DFT results

compound, space group, case, theory, remark, result
Tl4Nb4O13, "R3m, no. 160", -, DFT (r2SCAN), -, magnetization M 0.10 μ_B/atom
quartz-type gallium orthoarsenate, -, -, "HSE06 with spin-orbit coupling where it matters, over all directions", -, effective mass of electrons 0.43 m_e
Pr2PtZn, "Fm-3m, no. 225", -, DFT (r2SCAN), -, E_f -0.68 eV atom⁻¹
Hf2V2C3, "R-3m, no. 166", "face: (0 0 1), rich: C", DFT (r2SCAN), -, (001) surface energy γ for the lowest-energy termination at the carbon-rich limit 2.27 J/m^2; WF of the (001) termination with the lowest surface energy at the C-rich chemical potential limit 4.29 eV
Cd3Te2S, "Cc, no. 9", -, r2SCAN+rVV10, -, V/N 31.1 Å^3/atom
Ca2HfO4, "Pbam, no. 55", -, DFT (r2SCAN), -, electron polaron level below the CBM 0.79 eV; EST (electron) 0.07 eV
Pd2Au3In3, "P4/mmm, no. 123", -, r2SCAN+rVV10, -, E_f -0.33 eV atom⁻¹
Mn2VGe (110), "Fm-3m, no. 225", -, RPBE, -, RPBE molecular adsorption energy of CO -1.70 eV
Zn8Sn15GeO40, "Cm, no. 8", -, r2SCANh, -, E_f -1.72 eV atom⁻¹
SrNdMgTaO6, "Pc, no. 7", -, DFT (r2SCAN), -, effective static dielectric constant seen by a point charge 20.1
MnAs4, "C2/m, no. 12", -, DFT (r2SCAN), -, theoretical density 5.54 g/cm3; energy relative to competing phases 76 meV per atom; E_coh per atom 3.04 eV atom⁻¹; density of states at the Fermi level 0.40 per eV per atom
PbO2 (lead(IV) oxide), "Pnma, no. 62", C_i, DFT (r2SCAN), -, binding energy of a single interstitial C atom 2.92 eV; effective volume of one added carbon atom 41.6 Å³; difference in total cell magnetic moment (with minus without one interstitial C atom) 0.00 μB
La6Ir2Pt (0001), "P-31m, no. 162", -, DFT (r2SCAN), -, surface energy γ 0.69 J/m^2
NaGaP, C2/m, -, DFT (PBEsol), -, average surface energy of the equilibrium crystal shape 0.38 J/m^2; fraction of the Wulff shape covered by the predominant {hkl} family 40 %; Wulff shape flatness 1.714; elongation of the Wulff shape 1.25; ECS sphericity 0.80; formation energy at a particle size of 5 nm -0.313 eV atom⁻¹
Sn2Te5, "C2/m, no. 12", -, DFT (r2SCAN), -, V/N 36.9 Å^3/atom
enargite-type copper thiophosphate, -, -, "an optimally tuned hybrid (PBE-based, with a spin-orbit correction)", -, "calculated Eg,dir − Eg,fund (OT hybrid functional) 0.08 eV"
CsAuSiS3, "C2/m, no. 12", -, r2SCAN+rVV10, -, shear modulus 8 GPa; Young's modulus (Y) 20 GPa
V6IrAl, Pm-3, (312) surface, DFT (r2SCAN), -, surface energy γ 2.99 J/m^2
Sc2TeS, "R3m, no. 160", -, DFT (r2SCAN), -, specific surface energy of the easiest face in its most favourable termination 0.91 J/m^2; electron work function for the energetically most favorable surface orientation and termination 3.74 eV
Ca2Pt2Al, Fdd2, -, DFT (r2SCAN), -, V/N 21.6 Å^3/atom
ZnTiN2 (zinc titanium nitride), "R-3m, no. 166", -, DFT (r2SCAN), -, compression modulus 232 GPa
Zr3Si, P42/n, (120) surface, DFT (PBEsol), -, work function 3.74 eV
Bi15PdSc16S48 (101), "P1, no. 1", -, DFT (r2SCAN), -, surface energy γ 0.38 J/m^2
Zr2Mo2C3, C2/m, dilute Ag solute, DFT (r2SCAN), -, Ag solution energy E_sol 2.94 eV; Ag dissolution enthalpy under solute-saturated conditions 2.94 eV; misfit volume of Ag 3.9 Å³
Cd4TeSe3, "Pmm2, no. 25", -, hybrid DFT (HSE06), -, calculated Eg 1.24 eV
HfTi2C3, "Immm, no. 71", dilute solid solution of calcium, DFT (r2SCAN), -, Ca solution energy E_sol 3.00 eV; Ca dissolution enthalpy under solute-saturated conditions 3.46 eV; misfit volume of Ca 4.3 Å³
NbMo4, "C2/m, no. 12", -, DFT (r2SCAN), -, theoretical density 9.86 g/cm3; energy relative to competing phases 14 meV per atom; E_coh per atom 5.83 eV atom⁻¹; density of states at the Fermi level 0.49 per eV per atom
Ga6Se7 (001), "P21/m, no. 11", -, r2SCAN+rVV10, -, surface energy γ 0.20 J/m^2
Sr2PbO4-type cadmium orthostannate, -, -, DFT (r2SCAN), without LO-TO splitting, highest-frequency Γ mode without LO–TO splitting 610 cm^-1
In2TeSe4, "I4/m, no. 87", -, r2SCAN+rVV10, -, calculated Eg 1.60 eV
Ruddlesden–Popper Sr3Ti2O7, "I4/mmm, no. 139", -, r2SCAN+rVV10, -, E_f -3.47 eV atom⁻¹
Bi11CrF36 (10-1), "C2, no. 5", -, DFT (r2SCAN), -, surface energy γ 0.40 J/m^2